Calculated properties

r2SCAN meta-GGA gives neutral Sr on the Ba site (Sr_Ba) in BaSrSi (space group Pnma, orthorhombic) (24-atom cell) a computed width of the largest electronic gap close to E_F of 0.217 eV and a computed electronic gap between occupied and empty levels of 0.217 eV.

HISS predicts that Al incorporated on the Ge sublattice (Al_Ge) in Ga2Ge2O7 (space group C2/m, monoclinic) (1 in 6) (remark: doubtful: the cell isn't fully relaxed) has a computed width of the largest electronic gap close to E_F of 3.490 eV, a computed electronic gap between occupied and empty levels of 3.490 eV, a total magnetization of the cell of 1 Bohr magnetons and a maximum local spin moment of 0.788 Bohr magnetons.

B3LYP predicts that InAl5N5P (space group Cm, monoclinic) has a computed width of the largest electronic gap close to E_F of 1.320 eV and a computed electronic gap between occupied and empty levels of 1.320 eV.

DFT (PBEsol) predicts that I incorporated on the Cl sublattice (I_Cl) in a sheet of HfS2Cl2 (1 in 12) has a computed width of the largest electronic gap close to E_F of 1.763 eV and a computed electronic gap between occupied and empty levels of 1.763 eV.

HSE06 hybrid DFT gives the neutral Cd vacancy (V_Cd) (site 2 of 3) in Cd5HgTe6 (space group R3, rhombohedral) (24-atom cell) (remark: doubtful) a computed width of the largest electronic gap close to E_F of 1.094 eV, a total magnetization of the cell of 0.240 Bohr magnetons and a maximum local spin moment of 0.042 Bohr magnetons.

DFT-LDA gives CsIn5S8 (space group C2/m, monoclinic) a computed width of the largest electronic gap close to E_F of 1.203 eV and a computed electronic gap between occupied and empty levels of 1.203 eV.

DFT-LDA predicts that an atomically thin sheet of Sb6S4Se2Te3 has a computed width of the largest electronic gap close to E_F of 0.572 eV and a computed electronic gap between occupied and empty levels of 0.572 eV.

In the lab, undoped KTaO3 (perovskite, Pm-3m) shows a band gap of 3.5 eV (approximate). HSE06 hybrid DFT gives Ru incorporated on the Ta sublattice (Ru_Ta) in cubic perovskite KTaO3 (1 in 8) a computed width of the largest electronic gap close to E_F of 1.998 eV, a computed electronic gap between occupied and empty levels of 1.998 eV, a total magnetization of the cell of 3 Bohr magnetons and a maximum local spin moment of 1.779 Bohr magnetons.

HSE06 hybrid DFT predicts that CsKMgPb (space group Ama2, orthorhombic) has a computed width of the largest electronic gap close to E_F of 0.287 eV and a computed electronic gap between occupied and empty levels of 0.287 eV.

HSE06 hybrid DFT gives O incorporated on the F sublattice (O_F) (site 3 of 3) in In2F3 (space group P-1, triclinic) (1 in 18) (remark: doubtful: a missing or small moment may come from starting with too little spin, or none) a computed width of the largest electronic gap close to E_F of 0.501 eV and a computed electronic gap between occupied and empty levels of 0.000 eV.

HSE06 hybrid DFT gives Sc incorporated on the Ca sublattice (Sc_Ca) (9-fold site) in Ca3Mg2Cu2As4 (space group P-3m1, trigonal) (1 in 9) (remark: doubtful) a computed width of the largest electronic gap close to E_F of 0.540 eV, a total magnetization of the cell of 0.500 Bohr magnetons and a maximum local spin moment of 0.165 Bohr magnetons.

r2SCAN0 predicts that a neutral As-on-P antisite (site 1 of 2) in In2PAs (space group Cm) (32-atom cell) has a computed width of the largest electronic gap close to E_F of 1.639 eV and a computed electronic gap between occupied and empty levels of 1.639 eV.